Computed values

C5 Cr1 Hf1 Ti3 in R3m, rhombohedral, (0001)-plane biaxial strain: -1.5% | SCAN+rVV10 | mean atomic volume: 9.9 Å³/atom
Bi1 O3 Ti1 in Pm-3m, cubic | r²SCAN | electronic DOS in a window of about ±0.2 eV centered on the Fermi energy: 0.473 states/eV per atom